DFT results

ReMoW2S8, sheet; GFN1-xTB (tight binding); density of states within about 0.4 eV of the Fermi energy 0.253 states/eV per atom; highest Γ-point phonon frequency of the simulation cell 416.4 1/cm
Hf1 S4 Sn1 (110) surface [#74], 10.3 Å slab; optB88-vdW; calculated minimum direct energy gap 1.119 eV
V2CP MAX phase [P63/mmc]; DFT (LDA); density of states within about 0.4 eV of the Fermi energy 0.458 states/eV per atom
zinc-blende NbN (110) surface, 8.4 Å slab; DFT-PBE; specific surface energy 0.99 J/m2
Al3InAs2Sb2 [Fmm2]; PET-OMAD-S+D3(BJ) (machine-learned potential); Voigt–Reuss–Hill shear modulus 27.95 GPa; Hill-averaged Young's modulus 72.47 GPa; highest Γ-point phonon frequency of the simulation cell 349.5 1/cm; alloy formation enthalpy from the P-4m2 parent compounds In₂AsSb and Al₂AsSb 1.140 meV atom⁻¹
C1 Ge4 Sn1 (11-20) surface [#156], 3.9 Å slab; PW91; electron work function 4.50 eV
Ni3SnPbS2 [R-3m]; SevenNet-0 (machine-learned potential); C44 24.57 GPa; highest Γ-point phonon frequency of the simulation cell 388.8 1/cm; alloy formation enthalpy from the R-3m parent compounds Ni₃Pb₂S₂ and Ni₃Sn₂S₂ -2.881 meV atom⁻¹; ν_VRH 0.333; longitudinal wave velocity of the polycrystalline aggregate 3.275 km s⁻¹; vt (polycrystal) 1.640 km s⁻¹
Hf1 N3 Ti1 Zr1 [#156], tantalum dopant on a zirconium site, 1/4 substitution; PET-OMat-S (machine-learned potential); substitutional energy 1.64 eV
Li3PSeS3 [Cm]; PBE+D4; ΔEf -0.94 eV per atom
Co1 Ge1 Pt1 Si1 [#99]; DFT (LDA) (remark: doubtful); density of states within about 0.2 eV of the Fermi energy 0.550 states/eV per atom
C1 Ge2 Si3 [#8], neutral silicon monovacancy (site 3 of 6), supercell of 36 atoms; DFT-PBE; density of states within about 0.4 eV of the Fermi energy 0.171 states/eV per atom
S4 Se4 Si1 Sn3 [#1]; MACE-MPA-0 (machine-learned potential); V/N 29.6 Å³ per atom
Ge3Si3N8 [Cc]; HSE06@PBE; calculated largest energy gap near the Fermi level 4.630 eV; calculated electronic gap between occupied and empty levels 4.630 eV
Gd1 In2 O6 Y1 [#8]; SevenNet-0 (machine-learned potential) (remark: doubtful: the cell and its end members may not have kept one structure); alloy formation enthalpy from the C2/m parent compounds GdInO₃ and YInO₃ 0.790 meV atom⁻¹
C2 Nb1 Si1 [#156]; DFT-r2SCAN (remark: doubtful: it includes the strain energy of another functional's geometry); ΔEf -0.08 eV per atom
Ag1 Ti3 (0001) surface [#194], 7.2 Å slab; PET-OMAD-S (machine-learned potential); specific surface energy 1.79 J/m2